Calculated properties

BaBiBO$_{4}$ (001) (C2/m), film 12.8 angstroms in thickness
functional: HSE03
calculated band gap: 4.47 eV

CdHg2S3 (Cmc21), (100) surface, 12.4 Å film
functional: r2SCAN
calculated band gap: 1.44 eV

CdI2-type CaI$_{2}$ (P$\bar{3}$m1), sheet, 1 layer thick
functional: HSE06+D3
calculated band gap: 5.07 eV
lab value: bulk CaI2 (P-3m1): band gap = 6.0 eV

CdSn2Te3 (I4/mmm), (100) surface, 8.8 Å film
functional: HSE06
calculated band gap: 0.68 eV

MnPtCuAl (110) (F$\bar{4}$3m), film 6.4 angstroms in thickness
functional: HSE06
calculated band gap: 0.00 eV

TaMoS$_{2}$Se$_{2}$ (Pmc2$_{1}$)
functional: HSE06+D3(BJ)
calculated band gap: 0.00 eV

CrRh$_{2}$Co (100) (I4/mmm), film 3.7 angstroms in thickness
functional: HSE06
calculated band gap: 0.00 eV

GeSc$_{2}$Te$_{4}$ (I$\bar{4}$m2)
functional: HSE06
calculated band gap: 0.81 eV

La$_{3}$Zn$_{2}$ (101) (I4/mmm), film 7.3 angstroms in thickness
functional: HISS
calculated band gap: 0.00 eV

Ag2Sn (I4/mmm)
functional: HSE06
calculated band gap: 0.00 eV

LaBrI$_{2}$ (Cmcm)
functional: HSE12s
calculated band gap: 3.29 eV

Pb$_{3}$SnSSe$_{3}$ (010) (Cm), film 6.4 angstroms in thickness
functional: HSE06
calculated band gap: 1.04 eV

Ba2YInAg2S2Se4 (C2/m)
functional: HSE06
calculated band gap: 1.40 eV

Ti$_{2}$AgAl$_{3}$ (010) (Cmmm), film 18.6 angstroms in thickness
functional: LDA
calculated band gap: 0.00 eV

TaNb$_{2}$W$_{3}$ (P2/m)
functional: WC
calculated band gap: 0.00 eV

MgZnGa (001) (C2/m), film 14.8 angstroms in thickness
functional: HSE06
calculated band gap: 0.00 eV